DFT results

We ran r2SCAN+rVV10 on Tb2NBr3 (C2/m) and found that its bulk modulus is 29 GPa. When tetragonal ScTi₄N₄ (I4/m, tetragonal) (face: (0 0 1)) is calculated with r2SCAN meta-GGA, the weighted surface energy of the Wulff shape is 1.61 J m-2, the surface area fraction of the dominant form on the equilibrium crystal shape is 64 %, the equilibrium morphology flatness is 1.02, the elongation ratio of the Wulff shape is 1, the Wadell sphericity of the Wulff polyhedron is 0.81 and the formation energy of a 5-nanometer particle is -1.660 eV atom⁻¹. We ran r2SCAN meta-GGA on the (311) surface of CaMgNi4 (F-43m) and found that its surface energy σ is 1.47 J m-2. When the (110) surface of Y7Ni22 (Fm-3m) is calculated with r2SCAN meta-GGA, the surface energy σ is 1.82 J m-2. When monoclinic Be₂B₂O₅ (P2₁, monoclinic) is calculated with HSEsol, the computed band gap Eg is 10.11 eV. We ran an optimally tuned hybrid with spin-orbit coupling on rhombohedral CaIn₂As₂ (R-3m, rhombohedral) and found that its computed band gap Eg is 0.22 eV. We ran r2SCAN meta-GGA on triclinic TlHf₉TaO₂₁ (P-1, triclinic) and found that its weighted surface energy of the Wulff shape is 0.46 J m-2, its surface area fraction of the dominant form on the equilibrium crystal shape is 75 %, its equilibrium morphology flatness is 6.03, its elongation ratio of the Wulff shape is 1.06, its Wadell sphericity of the Wulff polyhedron is 0.54 and its formation energy of a 5-nanometer particle is -3.481 eV atom⁻¹. When the neutral Ba vacancy in hexagonal Ba₂Ag₂GeAs (P-6m2, hexagonal) (Ba-rich) is calculated with r2SCAN meta-GGA, the ΔEf is 4.03 eV. We ran r2SCAN meta-GGA on L12 Pd3Sn (Pm-3m) and found that its shear modulus is 62 GPa and its elastic modulus (E) is 165 GPa. We ran r2SCAN meta-GGA on tetragonal Li₂Mg₅Ga₄Te₁₂ (I-4, tetragonal) and found that its shear modulus is 15 GPa and its elastic modulus (E) is 39 GPa. When monoclinic ScZrCo₂Si₂ (P2₁/m, monoclinic) is calculated with r2SCAN meta-GGA, the formation energy is -0.81 eV atom⁻¹. When orthorhombic Mo₂₀FeSi₄₂ (Immm, orthorhombic) is calculated with r2SCAN meta-GGA (remark: the magnetic order is undecided), the magnetic moment per atom is 0.03 Bohr magnetons per atom. We ran DFT (PBEsol) on tetragonal Mo₃C(110) (P4/nmm, tetragonal) and found that its work function is 4.67 eV. When CdSc2S4 (Fd-3m) is measured, the optical gap is 2.3 eV (spinel, optical absorption). We ran HSE06 hybrid DFT on spinel CdSc₂S₄ and found that its computed lowest direct bandgap is 1.96 eV. When monoclinic Sr₂Pt₂In (C2/c, monoclinic) is calculated with r2SCAN+rVV10, the mass per unit volume is 9.12 g/cm3, the formation energy with respect to competing phases is -37 meV per atom, the energy of cohesion is 4.65 eV atom⁻¹ and the density of states at the Fermi energy is 0.34 per eV per atom. We ran r2SCAN+rVV10 on rhombohedral Cs₂LaSb₄O₁₂F (R-3, rhombohedral) and found that its mass per unit volume is 5.31 g/cm3, its formation energy with respect to competing phases is 44 meV per atom and its energy of cohesion is 4.69 eV atom⁻¹. We ran r2SCAN+rVV10 on Rb10K9In(N3)20 (P1) and found that its mean atomic volume is 17.0 A^3/atom. We ran r2SCAN meta-GGA on rhombohedral AcHf₂NbN₄ (R-3m, rhombohedral) and found that its mass per unit volume is 11.61 g/cm3, its formation energy with respect to competing phases is 128 meV per atom, its energy of cohesion is 6.75 eV atom⁻¹ and its density of states at the Fermi energy is 0.31 per eV per atom. We ran r2SCAN+rVV10 on RbSn2As2 (P-3m1) and found that its formation energy is -0.33 eV atom⁻¹. When rhombohedral RbK₃Cu₁₂Se₈ (R-3m, rhombohedral) is calculated with r2SCAN meta-GGA, the computed band gap Eg is 1.33 eV. We ran r2SCAN+U on triclinic Ba₉Ca₃La₄Fe₈O₃₀ (P1, triclinic) and found that its bulk modulus is 99 GPa. When monoclinic Lu₂Ge₂O₇ (C2/m, monoclinic) is calculated with HSE06 hybrid DFT, the computed band gap Eg is 5.74 eV. When trigonal LaCu₂AlS₄ (P3₁21, trigonal) is calculated with r2SCAN+rVV10, the mass per unit volume is 4.41 g/cm3, the formation energy with respect to competing phases is 33 meV per atom and the energy of cohesion is 4.88 eV atom⁻¹. When trigonal Na₂La₇ (P-3m1, trigonal) (face: (0 0 1)) is calculated with r2SCAN+rVV10, the weighted surface energy of the Wulff shape is 0.44 J m-2, the surface area fraction of the dominant form on the equilibrium crystal shape is 59 %, the equilibrium morphology flatness is 3.12, the elongation ratio of the Wulff shape is 1, the Wadell sphericity of the Wulff polyhedron is 0.73 and the formation energy of a 5-nanometer particle is 0.184 eV atom⁻¹.